Calculated properties

An unsupported 1.1-nm-thick nanosheet with (001) faces, made of ZrSi2 in Cmcm, no. 63 (conduction along [100] at 300 K, 6 atomic planes thick) was studied in RPBE on rescaled r²SCAN geometries (remark: not checked against measurements), where its width-normalised ballistic conductance for a chemical potential shift of -0.2 eV equals 5.90 G₀/nm, its width-normalised ballistic conductance for a chemical potential shift of -0.1 eV equals 5.57 G₀/nm, its width-normalised ballistic conductance for a chemical potential shift of +0.1 eV equals 4.99 G₀/nm and its width-normalised ballistic conductance for a chemical potential shift of +0.2 eV equals 4.10 G₀/nm.
Within hybrid DFT (HSE06), a Si atom occupying a P lattice site (SiP) in zinc-blende GaP in F-43m, no. 216 (charge 0, spin 1/2, about Cs symmetry, nucleus: Ga with 3 P at 2.35 to 2.39 Å and 1 Si at 2.37 Å, 2.37 Å from the atom with the most spin, mean of 2 alike) (remark: probably depends on the cell's size; sensitive to the k-mesh) is found to have a net spin within the atom's Voronoi cell of 0.017 electrons, a local s-channel spin population (PAW-sphere projection) of -0.001 electrons, a p-projected spin magnetization within the atom's PAW sphere of 0.013 electrons and a d-orbital spin population in the atom's PAW sphere of 0.008 electrons.
An In atom (neighbours O at 2.08, 2.10, 2.14, 2.27 and 2.36 Å; nearest metal Zn at 3.00 Å) in amorphous In-Ga-Zn oxide (In:Ga:Zn = 1:3:6) (defect-free, quenched sample 6) was studied in LAK ΔSCF on r²SCAN geometries (remark: not checked against measurements; a learned potential made the glass), where its XPS chemical shift ΔEb of the In 3d level relative to its mean in the defect-free film equals 0.41 eV.
An O atom (bonded to C and Hf; one of 2 alike) of intact adsorbed Hf(OiPr)4 on hydroxylated (-111) surface of monoclinic HfO2 with 2.3 terminal and 2.3 bridging OH groups per nm² (coverage 0.57 × 10¹⁴ cm⁻²) was studied in r²SCAN ΔSCF on r²SCAN+rVV10 geometries (remark: its lab check passed, but had no case like this), where its binding energy Eb of the oxygen 1s level with respect to the vacuum level of the surface without adsorbates (calibrated to one measured line) equals 535.67 eV, its O 1s relative binding energy (substrate line set to zero) equals 0.47 eV, its O 1s CLS in the initial-state approximation, relative to the substrate peak equals -0.27 eV and its core-hole screening contribution to the O 1s BE shift relative to the substrate signal equals 0.74 eV.